Computed values

compound & space group & functional & remark & ω$_{max}$(Γ) [cm-1] \\
\hline
ordered GaTe$_{0.25}$Se$_{0.25}$S$_{0.5}$ & P3m1 & PET-OMAD-S+D3(BJ) (machine-learned potential) & without LO-TO splitting & 329 \\